First-principles data

Formula; System; Method; Remark; Result
amorphous InGaO_x (In/Ga = 1/2); "O atom (bonded to 1 In and 2 Ga; 2.69 Å from the defect) at an O vacancy holding one H (charge +1; as H on metal; the missing O was bonded to 3 Ga; nearest metals Ga at 1.9 Å, Ga at 1.9 Å, Ga at 2.6 Å, In at 3.2 Å and Ga at 3.3 Å)"; r2SCAN meta-GGA; "such values missed their lab check; a learned potential made the glass"; "¹⁷O quadrupole coupling constant (C_Q) 5.61 MHz; electric field gradient asymmetry parameter 0.42"
In-Ga-Zn oxide (amorphous, 3:2:1 metal atomic ratio); O atom (bonded to 3 In at 2.01 to 2.11 Å), defect-free, quenched sample 4; r2SCAN with semicore states; "such values missed their lab check; a learned potential made the glass"; ¹⁷O quadrupole coupling constant (C_Q) 4.45 MHz
amorphous In-Zn oxide (In:Zn = 1:3); "O atom (bonded to 3 In and 1 Zn; 3.31 Å from the defect) at an O vacancy with one H 2.5 Å away (charge -1; as H on metal; the missing O was bonded to 1 In and 3 Zn; the metals nearest to the vacant site are Zn at 1.5 Å, Zn at 1.7 Å, In at 2.1 Å, Zn at 2.1 Å and Zn at 3.1 Å)"; r2SCAN meta-GGA; "such values missed their lab check; a learned potential made the glass; it may ionize in a larger cell; metals trap two of the electrons, and in HSE06 such forms are almost never as stable as charge +1"; "¹⁷O quadrupole coupling constant (C_Q) -1.57 MHz; electric field gradient asymmetry parameter 0.54"
amorphous GaZnO_x (Ga/Zn = 1/2); "O atom (bonded to 2 Ga and 2 Zn; 3.15 Å from the defect) at an O vacancy (charge 0; the missing O was bonded to 2 Ga and 1 Zn; nearest metals Zn at 1.5 Å, Ga at 1.9 Å, Ga at 2.4 Å, Zn at 3.2 Å and Zn at 3.4 Å)"; r2SCAN meta-GGA; "such values missed their lab check; a learned potential made the glass"; "¹⁷O quadrupole coupling constant (C_Q) 2.29 MHz; electric field gradient asymmetry parameter 0.66"